DFT results

reconstructed bare monoclinic HfO2(001), recoil ejection of O from the surface, 1.06 nm² slab at 0 K, O launched at 13.89 eV along the outward normal from 2.13 Å below the top atom, 4 bonds to substrate Hf, single run by r2SCAN molecular dynamics => gain in potential energy (at 39.92 fs) 9.88 eV, gain in potential energy (at 50.64 fs) 10.90 eV, gain in potential energy (at 63.73 fs) 11.47 eV, gain in potential energy (at 79.03 fs) 11.52 eV
clean Ge(100)-p(2×2) buckled-dimer surface after addition of 1.6 F atoms per nm², recoil ejection of GeF from the surface, single trajectory, recoil energy 5.713 eV, whole GeF group kicked along the outward surface normal, 3 Ge–Ge bonds to the surface, group's Ge atom 1.68 Å below the topmost atom, 1.28 nm² cell, 0 K by r2SCAN molecular dynamics => gain in potential energy (at 15.78 fs) 0.77 eV, gain in potential energy (at 33.19 fs) 2.19 eV, gain in potential energy (at 52.72 fs) 2.93 eV, gain in potential energy (at 75.6 fs) 3.33 eV, gain in potential energy (at 105.02 fs) 3.74 eV, gain in potential energy (at 134.44 fs) 4.07 eV
initially bare amorphous InGaZnO4, then modified (added HCl: 7.7 per nm²), recoil ejection of GaCl from the surface, kick along the outward normal to the group GaCl as a whole with ligands that it shared with its neighbours, which has 3 Ga-O, 1 Ga-Cl and 1 Cl-Zn bonds to the surface and whose Ga lies 4.11 Å below the highest atom, 1.16 nm² cell at 0 K, one trajectory after a recoil of 12.54 eV by r2SCAN molecular dynamics (remark: may be off, as the trajectory didn't conserve energy well; a learned potential made the glass) => gain in potential energy (at 11.8 fs) 1.65 eV, gain in potential energy (at 23.8 fs) 2.97 eV, gain in potential energy (at 37.3 fs) 4.25 eV, gain in potential energy (at 50.8 fs) 4.28 eV, gain in potential energy (at 68.8 fs) 4.99 eV, gain in potential energy (at 87.68 fs) 4.94 eV
Cl-modified Al(110) (4.4 Cl nm⁻² added to the bare surface), recoil ejection of AlCl from the surface, kick along the outward normal to the group fragment of 1 Al and 1 Cl as a whole with ligands that it shared with its neighbours, which has 7 Al-Al, 1 Al-Cl and 1 Cl-Al bonds to the surface and whose Al lies 2.12 Å below the highest atom, 0.90 nm² cell at 0 K, one trajectory after a recoil of 3.208 eV by r2SCAN molecular dynamics => gain in potential energy (at 17.05 fs) 0.65 eV, gain in potential energy (at 40.2 fs) 1.02 eV, gain in potential energy (at 64.8 fs) 1.51 eV, gain in potential energy (at 89.43 fs) 1.62 eV, gain in potential energy (at 116.7 fs) 1.81 eV, gain in potential energy (at 147.87 fs) 2.08 eV
Cl/Si0.5Ge0.5(100)-(2×1) at a coverage of 1 Cl per dimer atom, one impact of a neutral 35 eV Ar atom, impinging along the normal, aimed 0.1 Å from the highest Si, with the line 0.64 Å from an Cl atom 1.9 Å over the top and 0.10 Å from an Si atom in the top level, surface at 0 K, depths below the host's highest atom (above it negative) by r2SCAN molecular dynamics (remark: one trajectory, not a mean) => gain in potential energy (at 1 fs) -0.01 eV, gain in potential energy (at 6 fs) 0.07 eV, gain in potential energy (at 11 fs) 1.00 eV, gain in potential energy (at 16.2 fs) 6.56 eV, gain in potential energy (at 22.6 fs) 15.54 eV, gain in potential energy (at 24.4 fs) 13.97 eV
Si(100)-(2×1), with one Cl on each dimer atom, one impact of a neutral 25 eV Cl atom, incident along the normal, on a line that passes 1.91 Å from Si 1.2 Å below the top and 0.14 Å from Si 2.5 Å below the top, slab at 0 K, depths below the host's highest atom, negative above it by r2SCAN molecular dynamics (remark: one trajectory, not a mean) => gain in potential energy (at 0.8 fs) -0.28 eV, gain in potential energy (at 6.1 fs) -0.25 eV, gain in potential energy (at 11.5 fs) 0.01 eV, gain in potential energy (at 16.9 fs) 0.42 eV, gain in potential energy (at 22.4 fs) 0.64 eV, gain in potential energy (at 27.9 fs) 0.36 eV
single-layer WS2 nanosheet, one impact of a neutral 5 eV Cl atom, 0° (normal) incidence, 0.49 Å from S at the surface top and 1.42 Å from W 1.6 Å below the top, 0 K, depth below the topmost host atom, negative for positions above it by r2SCAN molecular dynamics (remark: one trajectory, not a mean) => gain in potential energy (at 1.3 fs) -0.30 eV, gain in potential energy (at 13 fs) -0.47 eV, gain in potential energy (at 24.4 fs) -0.66 eV, gain in potential energy (at 36.1 fs) 0.51 eV, gain in potential energy (at 44.6 fs) 2.41 eV, gain in potential energy (at 70.2 fs) 2.82 eV
initially clean W(110) carrying 14.2 O per square nanometre, one impact of a neutral 15 eV Ar atom, impact along the surface normal, b = 1.43 Å relative to O 1.2 Å above the top and b = 1.75 Å relative to O 1.2 Å above the top, slab at 0 K, depths from the host's highest atom, sign negative above it by r2SCAN molecular dynamics (remark: one trajectory, not a mean) => gain in potential energy (at 64.6 fs) 7.59 eV, gain in potential energy (at 77.4 fs) 6.35 eV, gain in potential energy (at 89.4 fs) 5.73 eV, gain in potential energy (at 101.3 fs) 4.40 eV, gain in potential energy (at 113.1 fs) 5.40 eV, gain in potential energy (at 154.2 fs) 3.98 eV
clean (111)-oriented copper surface, one impact of a neutral 35 eV Ar atom, normal impact on a slab at 0 K, aimed 0.1 Å off center in the widest gap between top atoms, with top Cu atoms 1.36 and 1.47 Å off the incident axis, signed depth from the topmost host atom, negative outward by r2SCAN molecular dynamics (remark: one trajectory, not a mean) => gain in potential energy (at 1 fs) -0.03 eV, gain in potential energy (at 6 fs) 0.01 eV, gain in potential energy (at 11 fs) 0.37 eV, gain in potential energy (at 16.1 fs) 1.93 eV, gain in potential energy (at 21.4 fs) 7.50 eV, gain in potential energy (at 26.3 fs) 16.64 eV
pristine (100) facet of MgO, one impact of a neutral 50 eV Ar atom, normal impact, line of incidence missing the top O by 1.09 Å and the top Mg by 1.11 Å, substrate at 0 K, z measured downward from the highest host atom, z < 0 above by r2SCAN molecular dynamics (remark: the total energy wasn't well conserved; one trajectory, not a mean) => gain in potential energy (at 0.8 fs) -0.04 eV, gain in potential energy (at 5 fs) -0.04 eV, gain in potential energy (at 9.2 fs) 0.17 eV, gain in potential energy (at 13.4 fs) 1.76 eV, gain in potential energy (at 17.8 fs) 9.70 eV, gain in potential energy (at 21.9 fs) 19.43 eV
GaN(0001) with an Cl to top-Ga ratio of 3:4, one impact of a neutral 25 eV Xe atom, target at 0 K, bombarded at normal incidence, line of incidence 1.42 Å from Cl (1.8 Å above the surface) and 0.16 Å from Ga (0.1 Å deep), depth zero at the highest host atom, negative on the vacuum side by r2SCAN molecular dynamics (remark: one trajectory, not a mean) => gain in potential energy (at 78.9 fs) 8.71 eV, gain in potential energy (at 87.4 fs) 11.08 eV, gain in potential energy (at 154.3 fs) 15.04 eV, gain in potential energy (at 275 fs) 9.75 eV, gain in potential energy (at 381.7 fs) 8.37 eV, gain in potential energy (at 440.6 fs) 6.52 eV
bare β-Si3N4(10-10) after 2 N → 3 O substitution at 0.8 nm⁻², recoil ejection of SiO from the surface, SiO (bridging ligands included) given a 14.74 eV kick normal to and out of the surface, 3 Si-N and 1 O-Si bonds to the surface, Si lying 1.21 Å below the top atom, 1.32 nm² lateral cell, 0 K, one MD run by r2SCAN molecular dynamics => gain in potential energy (at 6.9 fs) 2.81 eV, gain in potential energy (at 15.03 fs) 6.53 eV, gain in potential energy (at 25.76 fs) 8.23 eV, gain in potential energy (at 41.68 fs) 9.77 eV, gain in potential energy (at 62.26 fs) 11.86 eV, gain in potential energy (at 84.2 fs) 11.27 eV
bare θ-TaN(0001), ending in Ta, recoil ejection of N from the surface, 0.89 nm² slab at 0 K, N launched at 11.13 eV along the outward normal from 1.47 Å below the top atom, 6 bonds to substrate Ta, single run by r2SCAN molecular dynamics => gain in potential energy (at 4.48 fs) 2.10 eV, gain in potential energy (at 9.9 fs) 5.97 eV, gain in potential energy (at 15.7 fs) 6.06 eV, gain in potential energy (at 21.99 fs) 2.35 eV, gain in potential energy (at 26.33 fs) 1.43 eV, gain in potential energy (at 31.66 fs) 3.65 eV
reconstructed F-terminated a-SiO2 surface, one impact of a neutral 5 eV Cl atom, 0° off-normal, 0 K slab, initial line of flight 0.56 Å from F (z = 1.4 Å) and 0.92 Å from Si (z = 2.3 Å), depth z positive into the slab from the outermost host atom by r2SCAN molecular dynamics (remark: the total energy wasn't well conserved; one trajectory, not a mean; a learned potential made the glass) => gain in potential energy (at 394.2 fs) 1.04 eV